Computed values

Within BEEF-vdW, a neutral vacancy on the tungsten sublattice (8-fold site) in TaW2Mo4 in I4mm, #107 (35-atom supercell, referenced to the pure elements) (remark: doubtful: it includes the strain energy of another functional's geometry) is found to have a formation energy of 3.72 eV.

Within SCAN, a neutral Ca vacancy in CaPtPdGa2 in I-4m2 (25-atom cell, from the pure elements) (remark: doubtful: it includes the strain energy of another functional's geometry) is found to have a formation energy of 3.35 eV.

A neutral Pt vacancy (site 4 of 5) in NbPt12Al3 in P4/mmm (32-atom cell, from the pure elements) was studied in HSE06 (remark: doubtful: it includes the strain energy of another functional's geometry), where its formation energy equals 1.99 eV.

A neutral vacancy on the strontium sublattice (site 1 of 2) in Sr3HfNb2O9 in P4/mmm, #123 (30-atom supercell, referenced to the pure elements) was studied in MACE-MPA-0 (machine-learned potential), where its formation energy equals 1.99 eV.

A neutral vacancy on the scandium sublattice (next to 2 Sc, 2 Si and 10 Zn) in Sc2Zn3Si in Fmmm, #69 (36-atom supercell, referenced to the pure elements) was studied in PBEsol, where its formation energy equals 2.81 eV.

A neutral P vacancy (site 1 of 4) in In6P4AsSb in C2 (36-atom cell, from the pure elements) was studied in SCAN+rVV10 (remark: doubtful: it includes the strain energy of another functional's geometry), where its formation energy equals 2.63 eV.

A neutral Sr vacancy (13-fold site) in Sr4ZnIn in P4/mmm (24-atom cell, from the pure elements) was studied in PET-OMAD-S (machine-learned potential), where its formation energy equals 1.16 eV.

Neutral antisite phosphorus on the gallium sublattice (site 7 of 8) in Ga8P5Sb3 in Pm, #6 (32-atom supercell, referenced to the pure elements) was studied in r2SCAN, where its formation energy equals 1.86 eV.

Neutral antisite magnesium on the yttrium sublattice (14-fold site) in Mg2Y3Ag in P4/mmm, #123 (24-atom supercell, referenced to the pure elements) was studied in HSE06 (remark: doubtful: it includes the strain energy of another functional's geometry), where its formation energy equals 0.32 eV.

Within SCAN, a neutral vacancy on the boron sublattice (site 3 of 5) in AlB5P4As2 in P3m1, #156 (36-atom supercell, referenced to the pure elements) (remark: doubtful: it includes the strain energy of another functional's geometry) is found to have a formation energy of 3.53 eV.

Within LDA, neutral antisite calcium on the antimony sublattice in Ca3Bi2Sb in P-31m, #162 (36-atom supercell, referenced to the pure elements) (remark: doubtful: it includes the strain energy of another functional's geometry) is found to have a formation energy of 0.51 eV.

A neutral La vacancy (site 2 of 4) in H-type La2Si2O7 in P-1 (44-atom cell, from the pure elements) was studied in r2SCAN, where its formation energy equals 15.09 eV.

Neutral antisite rhodium on the gallium sublattice in Li2RhGa in F-43m, #216 (32-atom supercell, referenced to the pure elements) was studied in rSCAN (remark: doubtful: it includes the strain energy of another functional's geometry), where its formation energy equals 1.74 eV.

A neutral vacancy on the tantalum sublattice (15-fold site) in Ta4Cr3 in P6/mmm, #191 (Cr-rich case, periodic cell with 28 atoms) was studied in PBEsol, where its formation energy equals 4.62 eV.

Within HSE06, neutral antisite lead on the phosphorus sublattice in PbGeP2O8 in C2/c, #15 (48-atom supercell, referenced to the pure elements) (remark: doubtful: it includes the strain energy of another functional's geometry) is found to have a formation energy of 10.04 eV.

Within HSE06, a neutral vacancy on the cobalt sublattice in Ta2CoAl3 in R-3m, #166 (24-atom supercell, referenced to the pure elements) (remark: doubtful: it includes the strain energy of another functional's geometry) is found to have a formation energy of 1.52 eV.

Within r²SCAN+rVV10, a neutral vacancy on the selenium sublattice (site 1 of 5) in ZrPt3Se5Te3 in P3m1, #156 (36-atom supercell, referenced to the pure elements) is found to have a formation energy of 2.03 eV.

A neutral C vacancy (next to 3 Nb and 3 V) in Nb4VC2N3 in P3m1 (40-atom cell, from the pure elements) was studied in r²SCAN+D3(BJ), where its formation energy equals 1.72 eV.

Within r²SCAN+D3(BJ), a neutral vacancy on the germanium sublattice in half-Heusler NbIrGe (48-atom supercell, referenced to the pure elements) is found to have a formation energy of 5.27 eV.

Within PBEsol, a neutral vacancy on the tin sublattice in SnGe3 in Cmcm, #63 (Ge-rich case, periodic cell with 32 atoms) is found to have a formation energy of 2.56 eV.

Within MACE-MPA-0 (machine-learned potential), a neutral vacancy on the aluminum sublattice in In4AlSb5 in I-4, #82 (40-atom supercell, referenced to the pure elements) is found to have a formation energy of 1.21 eV.

A neutral vacancy on the silver sublattice in ScPd9Ag2 in P4/mmm, #123 (24-atom supercell, referenced to the pure elements) was studied in optB86b-vdW (remark: doubtful: it includes the strain energy of another functional's geometry), where its formation energy equals 1.62 eV.

Within MACE-MPA-0 (machine-learned potential), a neutral vacancy on the titanium sublattice (site 3 of 3) in TiCu2Al in P4mm, #99 (48-atom supercell, referenced to the pure elements) is found to have a formation energy of 2.40 eV.

A neutral Yb vacancy in YbRu2Ge2 in I4/mmm (25-atom cell, from the pure elements) was studied in OFR2 (remark: doubtful: it includes the strain energy of another functional's geometry), where its formation energy equals 4.35 eV.

Within r²SCAN+SOC, a neutral platinum interstitial in SnPt3Se8 in C2/m, #12 (24-atom supercell, referenced to the pure elements) (remark: doubtful: it includes the strain energy of another functional's geometry) is found to have a formation energy of 1.40 eV.

Within MACE-MPA-0 (machine-learned potential), a neutral vacancy on the cobalt sublattice (site 3 of 4) in Mn4Co8GaSi3 in R-3m, #166 (48-atom supercell, referenced to the pure elements) is found to have a formation energy of 0.78 eV.

Within MACE-MPA-0 (machine-learned potential), a neutral H interstitial in USbTe in P4/nmm (24-atom cell, from the pure elements) is found to have a formation energy of 0.26 eV.

A neutral Te vacancy (site 2 of 2) in Y6Si2AsTe3 in P-1 (36-atom cell, from the pure elements) was studied in r2SCAN, where its formation energy equals 4.25 eV.

A neutral vacancy on the cobalt sublattice in TiCoPtGa in R3m, #160 (32-atom supercell, referenced to the pure elements) was studied in PBEsol, where its formation energy equals 0.01 eV.

A neutral P interstitial in Ti5P3 in P63/mcm (32-atom cell, P-rich) was studied in HSE06 (remark: doubtful: it includes the strain energy of another functional's geometry), where its formation energy equals -1.86 eV.

Neutral antisite niobium on the ruthenium sublattice (site 2 of 2) in Nb5Ru3 in P4/mmm, #123 (Ru-rich case, periodic cell with 32 atoms) was studied in HSE06 (remark: doubtful: it includes the strain energy of another functional's geometry), where its formation energy equals -0.30 eV.

Within MACE-MPA-0 (machine-learned potential), neutral antisite copper on the antimony sublattice in EuCuSb in P6_3/mmc, #194 (24-atom supercell, referenced to the pure elements) is found to have a formation energy of 2.40 eV.